Task: estimate the hybrid DFT (HSE06) result for the (100) surface of CaCuF4 (I4/mcm) (ending in 2 F over CaCu, from the bulk band edges).
Answer: CBM depth below vacuum 4.25 eV

Q: What does DFT (r2SCAN) give for the layered perovskite Rb2MgF4(001) surface (outermost layer RbF, subsurface MgF2, from the bulk band edges)?
A: The IP is 6.42 eV.

Task: estimate the DFT (r2SCAN) result for a self-localized electron in barium tetratitanate (Pmmn, no. 59).
Answer: self-trapping energy 0.24 eV, trap level below the conduction band edge 0.96 eV, structural distortion energy ΔE_dist 0.72 eV and hopping barrier 0.05 eV

Task: estimate the r²SCAN+rVV10 result for v_{V}^0 in vanadium pentoxide (C2/m, no. 12) (under vanadium-rich conditions).
Answer: E_form 11.66 eV